α-quartz SiO2 in P3221, C on O's site next to N on O's site, charge 0, C1 symmetry, local vibrational mode: the 2nd highest of 2, shared by the defect's C and N, in a phonon gap | HSE06 at r²SCAN's lattice (remark: its lab check passed, but had no case like this) | harmonic wavenumber 965 cm-1
clean, 2×1-reconstructed (001) face of silicon, gain peak (mostly the antisymmetric Si-H stretch of SiH2 bonded to two Ge) in the infrared difference spectrum (after less before, reacting groups only, field normal to the surface, 20 cm-1 line width) of the step SiH2(g) → SiH2* (at neighbouring atoms of two dimers in one row (bare Ge and bare Ge)), 2.4 nm² cell | r²SCAN+rVV10 (remark: the product may have lower forms) | harmonic wavenumber 2180 cm-1
β-phase Si3N4 (0001) surface with areal densities of 6.0 NH2/nm² and 6.0 NH/nm², band of the Si-N stretch of NH2 bonded to Si (mixed with the motion of the slab's own bonds; one mode per cell) at the reacting site after the step N-H* + Hf(NMe2)4 → N-Hf(NMe2)3* + HNMe2, 1.5 nm² cell | GGA-PBEsol (remark: such values missed their lab check in r2SCAN+rVV10; the product may have lower forms) | harmonic wavenumber 847 cm-1
(2×1)-reconstructed Ge(100) surface with each dimer atom capped by a single H, band of the rock of CH2 bonded to C and N (mixed with the rock of CH3 bonded to C; rock of CH3 bonded to N; the higher in wavenumber of 2 such; 2 modes per cell) at the reacting site after the step Ge-H* + Hf(NEtMe)4 → Ge-Hf(NEtMe)3* + HNEtMe, 1.3 nm² cell | GGA-PBEsol (remark: the product may have lower forms) | ω_harm (intensity-weighted mean) 1104 cm-1
4H-SiC(0001), with one OH on each top Si atom, gain peak (mostly the O-H stretch of hydrogen-bonded OH bonded to Si) in the infrared difference spectrum (after less before, reacting groups only, field normal to the surface, 20 cm-1 line width) of the step O-H* + SiMe3(NMe2) → O-SiMe3* + HNMe2, 1.0 nm² cell | r²SCAN+rVV10 (remark: an idealized termination; the product may have lower forms) | harmonic wavenumber 3739 cm-1
α-Al2O3 in R-3c, Ca on Al's site next to interstitial H, charge +1, C1 symmetry, local vibrational mode: the 3rd highest of 3, a bend or wag of H across its bond to O | HSE06 at r²SCAN's lattice | harmonic wavenumber 1024 cm-1
(3 NH2 + NH3)/AlN(0001) with one adsorbate atop every surface Al, band of the rock of NH3 bonded to Al (6 modes per cell), 1.0 nm² cell | r²SCAN+rVV10 (remark: the slab has an unscreened polarization field) | ω_harm (intensity-weighted mean) 894 cm-1 | harmonic wavenumber after deuteration (H → D) 686 cm-1
clean (0001) surface of ruthenium, band of the C-H stretch of CH3 bonded to N (the highest in wavenumber of 5 such; one mode per cell) at the reacting site after the step Hf(NMe2)4 → Hf(NMe2)3* + NMe2*, 1.0 nm² cell | r²SCAN+rVV10 (remark: such values missed their lab check in r2SCAN+rVV10; the product may have lower forms) | harmonic wavenumber 3104 cm-1 | band position with Morse anharmonic correction 2973 cm-1 | harmonic wavenumber after deuteration (H → D) 2292 cm-1
gaseous Mo(O)H2, name: dihydridooxomolybdenum | ωB97X-D3(BJ) | vibrational wavenumber in the harmonic approximation (mode 1 out of 6, lowest first) 208 cm-1 | vibrational wavenumber in the harmonic approximation (mode 2 out of 6, lowest first) 548 cm-1 | vibrational wavenumber in the harmonic approximation (mode 3 out of 6, lowest first) 755 cm-1 | vibrational wavenumber in the harmonic approximation (mode 4 out of 6, lowest first) 1110 cm-1 | vibrational wavenumber in the harmonic approximation (mode 5 out of 6, lowest first) 1826 cm-1 | vibrational wavenumber in the harmonic approximation (mode 6 out of 6, lowest first) 1848 cm-1
gallium nitride, nitrogen interstitial, charge 0, Cs symmetry, local vibrational mode: the 3rd highest of 4, in a phonon gap | RPBE at r²SCAN's lattice (remark: its lab check passed, but had no case like this) | harmonic wavenumber 437 cm-1
HfO2 in Pca21, interstitial H, charge +1, C1 symmetry, local vibrational mode: the 3rd highest of 3, a bend or wag of H across its bond to O | HSE06 at r²SCAN's lattice (remark: may lie within the host's longitudinal optical band) | harmonic wavenumber 835 cm-1
amorphous Si2N2O with 1.7 NH2, 3.4 OH and 3.4 NH per nm², band of the N-H stretch of hydrogen-bonded NH bonded to two Si (the lower in wavenumber of 2 such; one mode per cell), 1.2 nm² cell | GGA-PBEsol (remark: such values missed their lab check in r2SCAN+rVV10; one small patch, and a learned potential made the glass) | harmonic wavenumber 3246 cm-1